{"formula": "reaction of S(O)2(OH)(OOH) with Si(OH)(SiH3)3 in water to give H2SO4 and Si(OH)(SiH3)2(OSiH3)", "case": "1 molar in pure water, molecules treated as undissociated, explicit solvent omitted", "xc": "LC-ωPBE-D3(BJ)/SMD//B3LYP-D4", "remark": "checked against only a few measurements", "free energy of reaction ΔGr (T = 25 °C) [kJ/mol]": -531.5}
{"formula": "reaction of NH3 with SiF2(OH)(OSiH3) in water to give SiF2(OH)(NH2) and SiH3(OH)", "case": "1 molar in pure water, molecules treated as undissociated, explicit solvent omitted", "xc": "ωB97M-V/C-PCM//B3LYP-D4", "remark": "checked against only a few measurements", "free energy of reaction ΔGr (T = 25 °C) [kJ/mol]": 44.7}
{"formula": "aqueous reaction HF + H4O4Si2 (SMILES O[Si]1(O)O[SiH2]O1) → SiF(OH)2(OSiH2OH)", "case": "1 molar in pure water, molecules treated as undissociated, explicit solvent omitted", "xc": "LC-ωPBE-D3(BJ)/SMD//B3LYP-D4", "remark": "checked against only a few measurements; the continuum hydrates HF too weakly", "free energy of reaction ΔGr (T = 25 °C) [kJ/mol]": -114.6}
{"formula": "reaction of HOCl with SiH2(SiH3)2 in water to give HCl and SiH2(SiH3)(OSiH3)", "case": "1 molar in pure water, molecules treated as undissociated, explicit solvent omitted", "xc": "r2SCAN-D4/SMD//B3LYP-D4", "remark": "checked against only a few measurements", "free energy of reaction ΔGr (T = 25 °C) [kJ/mol]": -394.8}
{"formula": "the aqueous reaction H2O2 + SiF2(OH)(OSiH3) → SiF2(OH)(OOH) + SiH3(OH)", "case": "undissociated molecules at 1 mol/L in pure water, no explicit solvent", "xc": "ωB97M-V/C-PCM//B3LYP-D4", "remark": "checked against only a few measurements", "free energy of reaction ΔGr (T = 25 °C) [kJ/mol]": 36.3}
{"formula": "reaction of Cl2 with SiH2(SiH3)2 in water to give HCl and SiHCl(SiH3)2", "case": "1 molar in pure water, molecules treated as undissociated, explicit solvent omitted", "xc": "PBE0-D3(BJ)/SMD//B3LYP-D4", "remark": "checked against only a few measurements", "free energy of reaction ΔGr (T = 25 °C) [kJ/mol]": -267.1}
{"formula": "reaction of SiF2(OSiH3)2 with H2O2 in water to give SiF2(OOH)(OSiH3) and SiH3(OH)", "case": "1 molar in pure water, molecules treated as undissociated, explicit solvent omitted", "xc": "ωB97M-V/C-PCM//B3LYP-D4", "remark": "checked against only a few measurements", "free energy of reaction ΔGr (T = 25 °C) [kJ/mol]": 41.8}
{"formula": "the aqueous reaction SiF(CH3)2(OSiH3) + HF → SiF2(CH3)2 + SiH3(OH)", "case": "undissociated molecules at 1 mol/L in pure water, no explicit solvent", "xc": "r2SCAN-D4/SMD//B3LYP-D4", "remark": "checked against only a few measurements; the continuum hydrates HF too weakly", "free energy of reaction ΔGr (T = 25 °C) [kJ/mol]": -34.8}
{"formula": "the aqueous reaction H2O2 + GeH2(OH)(SiH3) → H2O + GeH(OH)2(SiH3)", "case": "undissociated molecules at 1 mol/L in pure water, no explicit solvent", "xc": "LC-ωPBE-D3(BJ)/SMD//B3LYP-D4", "remark": "checked against only a few measurements", "free energy of reaction ΔGr (T = 25 °C) [kJ/mol]": -375.7}
{"formula": "the aqueous reaction CH3COOH + Ga(OH)2(AsH2)(H2O) → Ga(OH)2(OC(O)(CH3))(H2O) + AsH3", "case": "undissociated molecules at 1 mol/L in pure water, no explicit solvent", "xc": "r2SCAN-D4/SMD//B3LYP-D4", "remark": "checked against only a few measurements", "free energy of reaction ΔGr (T = 25 °C) [kJ/mol]": -21.7}
{"formula": "reaction of H2O with Ga(OH)2(AsH2)(H2O) in water to give AsH3 and Ga(OH)3(H2O)", "case": "1 molar in pure water, molecules treated as undissociated, explicit solvent omitted", "xc": "DLPNO-CCSD(T)/CBS//B3LYP-D4 plus ωB97M-V/SMD solvation", "remark": "checked against only a few measurements", "free energy of reaction ΔGr (T = 25 °C) [kJ/mol]": -2.5}